Calculations on Fe4 K1 O7 (P312, no. 149) (element: K, temperature: 800, vacancies: 2) with PET-OMat, by classical dynamics (remark: an upper limit) yield a log10 K self-diffusivity (or upper limit) in MD simulations with a universal machine-learned force field at T = 800 K and 2% K-site vacancy concentration of -7.09 cm²/s.
With PET-MAD, by classical dynamics, we obtain for Cu1 K1 S1 (Pnma, no. 62) (element: K, temperature: 800, vacancies: 2) a log10 K self-diffusivity (or upper limit) in MD simulations with a universal machine-learned force field at T = 800 K and 2% K-site vacancy concentration of -5.85 cm²/s, a log σ_ion (or upper bound) for K from uMLIP MD at T = 800 K and 2% K-site vacancy concentration of -1.20 S/cm and an activation energy for K diffusion with 2% K vacancies from MD with a universal potential of 0.28 eV.